formula & space group & functional & energy relative to the composition-weighted average of PtSn₄ and PdSn₄ in their Ccce forms [meV atom⁻¹] \\
\hline
PdPtSn₈ & C222, no. 21 & r2SCAN & 2.167 \\